DFT results

When CH2C(CH2)CH2O* + O* → CH2C(CH2)CHO* + OH* on Ru(0001) is calculated with rev-vdW-DF2, the carbon-hydrogen distance in the activated complex (bond being broken) is 1.49 Å, the forming H-O bond distance at the TS is 1.30 Å, the abs(ν_imag) at the TS, rigid slab is 1419 cm^-1, the net atomic Bader charges summed over the adsorbate in the transition state is -1.40 e and the ΔZPE‡ (forward) is -0.10 eV.